First-principles data

Ru-Co-Rh-Al compound Ru$_3$CoRh$_2$Al$_6$ (#65) by HISS → N(E) within ~0.4 eV of E$_F$ 0.238 states/eV per atom
Pd-Au compound Pd$_7$Au (#225), Pd-site Co (Co$_{\mathrm{Pd}}$) (next to 2 Au and 10 Pd), 1 in 28 by LDA → N(E) within ~0.4 eV of E$_F$ 1.542 states/eV per atom, spin polarisation near the Fermi level -14.01 %, net magnetic moment of the simulation cell (spin only) 7.446 μ_B, maximum local spin moment 2.148 μ_B
Ti-Mo-Al compound TiMo$_5$Al$_2$ (#166), neutral vacancy on the Al sublattice (V$_{\mathrm{Al}}$), 32-atom cell by r2SCAN+SOC → N(E) within ~0.4 eV of E$_F$ 0.727 states/eV per atom
Hf6In2N (Fm-3m), neutral Hf vacancy, 36-atom cell by r2SCAN → N(E) within ~0.4 eV of E$_F$ 0.746 states/eV per atom
Pt-Cu compound Pt$_7$Cu (#225), Pt-site Re (Re$_{\mathrm{Pt}}$) (next to 12 Pt), 1 in 28 by PBEsol → N(E) within ~0.4 eV of E$_F$ 1.035 states/eV per atom
bismuth sulfide Bi$_5$S$_7$ (#12), neutral vacancy on the Bi sublattice (V$_{\mathrm{Bi}}$) (site 1 of 3), 36-atom cell by HSE06 → N(E) within ~0.4 eV of E$_F$ 0.001 states/eV per atom
Zr10AlSn5 (Amm2), far pair by SCAN+rVV10 → N(E) within ~0.4 eV of E$_F$ 0.576 states/eV per atom
La8RhGe5 (I-4), neutral Rh-on-La antisite (9-fold site), 28-atom cell by r2SCAN → N(E) within ~0.4 eV of E$_F$ 0.560 states/eV per atom
Zr2Pt2GaAl (P-6m2) by HSE12 → N(E) within ~0.4 eV of E$_F$ 0.501 states/eV per atom
Zr-Fe-Ni compound ZrFeNi$_4$ (#216) by HSEsol → N(E) within ~0.4 eV of E$_F$ 0.417 states/eV per atom, spin polarisation near the Fermi level -16.15 %, maximum local spin moment 3.464 μ_B
W-Al compound WAl$_5$ (#15), W-site Mo (Mo$_{\mathrm{W}}$), 1 in 6 by r2SCAN+SOC → N(E) within ~0.4 eV of E$_F$ 0.252 states/eV per atom
Cu$_2$InSeS$_2$ (#9), Se-site As (As$_{\mathrm{Se}}$), 1 in 6 by r2SCAN+rVV10 → N(E) within ~0.4 eV of E$_F$ 0.459 states/eV per atom
Ta2W2SSe7 (P3m1) by rVV10 → N(E) within ~0.4 eV of E$_F$ 0.384 states/eV per atom
Au2Cu4Sn5Bi (P3m1), neutral Au vacancy (site 1 of 2), 36-atom cell by PBEsol → N(E) within ~0.4 eV of E$_F$ 0.363 states/eV per atom
Ti2Rh (I4/mmm) by r2SCAN+D3(BJ) → N(E) within ~0.4 eV of E$_F$ 0.543 states/eV per atom
barium rhodium oxide Ba$_4$RhO (#10) by PBEsol → N(E) within ~0.4 eV of E$_F$ 0.677 states/eV per atom
hafnium silicide Hf$_5$Si$_3$ (#193) by HSE06 → N(E) within ~0.4 eV of E$_F$ 0.357 states/eV per atom
La$_8$As$_3$PSe$_4$ (#166), La-site Y (Y$_{\mathrm{La}}$) (next to 2 As, 1 P and 3 Se), 1 in 16 by r2SCAN+SOC → N(E) within ~0.4 eV of E$_F$ 0.416 states/eV per atom
platinum silicide Pt$_3$Si (#62), Pt-site Au (Au$_{\mathrm{Pt}}$) (10-fold site), 8.33% Au by r2SCAN → N(E) within ~0.4 eV of E$_F$ 0.313 states/eV per atom
Mg-Ag-Cu compound Mg$_5$Ag$_4$Cu (#123), Ag-site In (In$_{\mathrm{Ag}}$) (8-fold site), 1 in 16 by r2SCAN+rVV10 → N(E) within ~0.4 eV of E$_F$ 0.267 states/eV per atom
gold thallium antimonide AuTlSb (#33), Tl-site Pb (Pb$_{\mathrm{Tl}}$) (site 2 of 2), 1 in 8 by PBEsol → N(E) within ~0.4 eV of E$_F$ 0.338 states/eV per atom
hafnium titanium gallium antimonide Hf$_3$Ti$_7$Ga$_3$Sb$_3$ (#189), neutral vacancy on the Sb sublattice (V$_{\mathrm{Sb}}$), 32-atom cell by HSE06 → N(E) within ~0.4 eV of E$_F$ 0.570 states/eV per atom
Pd-Cu-Sn compound Pd$_{12}$CuSn$_3$ (#123), Sn-site Ga (Ga$_{\mathrm{Sn}}$) (site 1 of 2), 1 in 6 by PBEsol → N(E) within ~0.4 eV of E$_F$ 0.754 states/eV per atom
gold silver antimonide Au$_5$AgSb (#123), neutral vacancy on the Au sublattice (V$_{\mathrm{Au}}$) (10-fold site), 28-atom cell by TM → N(E) within ~0.4 eV of E$_F$ 0.370 states/eV per atom